When ZnCuPdMg3Y3 in #174 is calculated with r2SCAN, the average QTAIM atomic volume of Y is 18.1 Å^3, the average QTAIM atomic volume of Mg is 9.1 Å^3, the average QTAIM atomic volume of Pd is 38.5 Å^3, the average QTAIM atomic volume of Cu is 40.0 Å^3 and the average QTAIM atomic volume of Zn is 36.9 Å^3.